DFT results

Calculations on SrGa4O7 (strontium gallium oxide) [#15] (+0.8% uniaxial strain along [001]) with DFT-HSE06 yield a min. optical phonon freq. at Γ (imag. as negative) of 76.78 cm⁻¹.
Calculations on Ta3Pd2 [I4/mmm] (+2% biaxial strain in the (001) plane) with DFT-PBEsol yield a min. optical phonon freq. at Γ (imag. as negative) of 97.84 cm⁻¹.
With DFT-PBEsol, we obtain for Cs2AgRhCl6 [P-3m1] a min. optical phonon freq. at Γ (imag. as negative) of 41.31 cm⁻¹, an average electronic part of the relative permittivity of 3.422 and a long-wavelength index of refraction (isotropic average) of 1.850.
Calculations on the Cr-Sn compound Cr2Sn [#139] with DFT-PBEsol yield a min. optical phonon freq. at Γ (imag. as negative) of 172.5 cm⁻¹.